{"formula": "L21 MnCo₂Al", "case": "+1.5% isotropic strain within the (001) plane", "xc": "GGA-PBEsol", "DOS near E_F (about ±0.2 eV) [states/eV per atom]": 0.563, "mean Fermi speed [10⁵ m/s]": 1.520, "spin polarization P close to the Fermi level [%]": 80.19, "highest spin magnetic moment among all atomic sites [μB]": 2.618, "MAE (positive for easy axis) [meV/atom]": -0.028, "magnetocrystalline anisotropy energy density (positive for an easy axis) [MJ/m³]": -0.405}